{"compound": "aqueous Ge–N bond cleavage by H2O in GeF3-NHGe(OH)3 (oxidized Ge nitride surface cluster)", "system": "3 further explicit waters, in pure water, associative path", "method": "r²SCAN-D4/SMD//B3LYP-D4", "remark": "this method missed its lab check; the change with temperature is unreliable", "log10(k_Eyring/s⁻¹) per bond at 80 °C in pure water": 6.4, "log10(k_Eyring/s⁻¹) per bond at 160 °C in pure water": 7.7}
{"compound": "aqueous-phase HF attack cleaving the Zr–N linkage of the Zr(OH)3-NHZr(OH)3 cluster representing an oxidized zirconium nitride surface", "system": "3 further explicit waters, etchant at 1 mol/L, a path on which the metal first binds the new group", "method": "PBE0-D3(BJ)/SMD//B3LYP-D4", "remark": "this method missed its lab check; the change with temperature is unreliable; the metal has fewer neighbors than in many solids, so may react far more easily than its film; the metal may hold too few waters; ωB97M-V's barriers on metals are below measured ones; forms with a further bridge, which can be much lower, were left out", "lg(k/s⁻¹) per bond from Eyring theory at 80 °C and c(etchant) = 1 mol/L": 5.5}
{"compound": "HO2⁻ cleavage of the Si–N bond in Si(NH2)2(OH)–N(SiH3)2 (Si3N4 cluster model) in aqueous solution, without O–O bond scission", "system": "3 further explicit waters, etchant at 1 mol/L, associative path", "method": "LC-ωPBE-D3(BJ)/SMD//B3LYP-D4", "remark": "this method missed its lab check; the change with temperature is unreliable; ωB97M-V's Si-N barriers are far below those from measured etch rates", "lg(k/s⁻¹) per bond from Eyring theory at 80 °C and c(etchant) = 1 mol/L": 2.7}
{"compound": "the aqueous cleavage of the Ti-O bond of Ti(OH)3-OTi(OH)3 (a cluster model of TiO2) by H2SO4", "system": "3 further explicit waters, etchant at 1 mol/L, its parts already together, a path on which the metal first binds the new group", "method": "ωB97M-V/C-PCM//B3LYP-D4", "remark": "this method missed its lab check; the change with temperature is unreliable; the metal has fewer neighbors than in many solids, so may react far more easily than its film; the metal may hold too few waters; ωB97M-V's barriers on metals are below measured ones; forms with a further bridge, which can be much lower, were left out", "log10 of the Eyring rate constant per bond (s⁻¹) at 80 °C and 1 M preassociated etchant": 6.7, "log10 of the Eyring rate constant per bond (s⁻¹) at 160 °C and 1 M preassociated etchant": 7.6}
{"compound": "Y–O bond cleavage in YCl2(H2O)-OY(OH)2(H2O) (a cluster model of Y2O3) by HCl in aqueous solution", "system": "3 further explicit waters, etchant at 1 mol/L, its parts already together, a path on which the metal first binds the new group", "method": "r²SCAN-D4/SMD//B3LYP-D4", "remark": "this method missed its lab check; the change with temperature is unreliable; the metal has fewer neighbors than in many solids, so may react far more easily than its film; the metal may hold too few waters; ωB97M-V's barriers on metals are below measured ones; forms with a further bridge, which can be much lower, were left out", "log10 of the Eyring rate constant per bond (s⁻¹) at 80 °C and 1 M preassociated etchant": 6.0}
{"compound": "aqueous cleavage of the Ge-O bond of GeH(GeH3)2-OH (a cluster model of germanium) by OH⁻", "system": "3 further explicit waters, etchant at 1 mol/L, associative path", "method": "PBE0-D3(BJ)/SMD//B3LYP-D4", "remark": "this method missed its lab check; the change with temperature is unreliable", "lg(k/s⁻¹) per bond from Eyring theory at 80 °C and c(etchant) = 1 mol/L": 5.6}
{"compound": "Si–Ge bond cleavage in Si(GeH3)2(OH)-GeH3 (a cluster model of SiGe) by NH2O⁻ in aqueous solution", "system": "3 further explicit waters, etchant at 1 mol/L, associative path", "method": "LC-ωPBE-D3(BJ)/SMD//B3LYP-D4", "remark": "this method missed its lab check; the change with temperature is unreliable; ωB97M-V's barriers for Ge and SiGe are far above those from measured etch rates", "lg(k/s⁻¹) per bond from Eyring theory at 80 °C and c(etchant) = 1 mol/L": 6.1}
{"compound": "aqueous oxidation of the Si-Ge bond of SiH-Ge at a corner of a ten-atom cage cut from silicon and capped with H, as on a (111) face, with Si elsewhere (a cluster model of SiGe) by peracetic acid", "system": "3 further explicit waters, etchant at 1 mol/L, one-step oxidation", "method": "PBE0-D3(BJ)/SMD//B3LYP-D4", "remark": "this method missed its lab check; the change with temperature is unreliable; ωB97M-V's barriers for Ge and SiGe are far above those from measured etch rates", "lg(k/s⁻¹) per bond from Eyring theory at 80 °C and c(etchant) = 1 mol/L": -4.4}
{"compound": "HF- and H3O⁺-induced rupture of the Si-O linkage in the Si(CH2CH2CF3)(OH)2-OSiH3 cluster (a model of a low-k film or a silane monolayer) in aqueous solution", "system": "3 further explicit waters, etchant at 1 mol/L, its parts already together, associative path", "method": "ωB97M-V/C-PCM//B3LYP-D4", "remark": "this method missed its lab check; the change with temperature is unreliable", "log10 of the Eyring rate constant per bond (s⁻¹) at 80 °C and 1 M preassociated etchant": -0.7}
{"compound": "Si-N bond breaking by H2O (H3PO4-assisted, aqueous, Si3N4 cluster model Si(NHSiH3)2F-NHSiH3)", "system": "3 further explicit waters, etchant at 1 mol/L, associative path", "method": "ωB97M-V/SMD//B3LYP-D4", "remark": "this method missed its lab check; ωB97M-V's Si-N barriers are far below those from measured etch rates", "lg(k/s⁻¹) per bond from Eyring theory at 25 °C and c(etchant) = 1 mol/L": 1.6}
{"compound": "oxidation of the Si–Si bond in the silicon cluster model Si(OH)3–SiH2F by aqueous peracetic acid", "system": "3 further explicit waters, etchant at 1 mol/L, multistep oxidation", "method": "PBE0-D3(BJ)/SMD//B3LYP-D4", "remark": "this method missed its lab check; the change with temperature is unreliable; a lower path may exist", "lg(k/s⁻¹) per bond from Eyring theory at 80 °C and c(etchant) = 1 mol/L": 4.1}
{"compound": "breaking of the Si–O bond in the SiO2 model compound Si(OSiH3)3-OSiH3 by HF combined with HCl under aqueous conditions", "system": "3 further explicit waters, etchant at 1 mol/L, its parts already together, associative path", "method": "r²SCAN-D4/SMD//B3LYP-D4", "remark": "this method missed its lab check; the change with temperature is unreliable", "log10 of the Eyring rate constant per bond (s⁻¹) at 80 °C and 1 M preassociated etchant": 1.0}